Calculated properties

r2SCAN molecular dynamics run on initially bare amorphous HfO2, with O replaced by 2 F at 10.0 per nm², recoil ejection of HfF from the surface, HfF with its bridging ligands kicked collectively along the outward normal, 5 Hf–O + 2 Hf–F + 1 F–Hf bonds to the surface, Hf depth 3.97 Å below the top atom, cell area 1.19 nm², 0 K (remark: not checked against measurements; may be off, as the trajectory didn't conserve energy well; a learned potential made the glass) finished: estimated final outward KE of escaped HfF2O following a recoil of 21.07 eV = 0.07 eV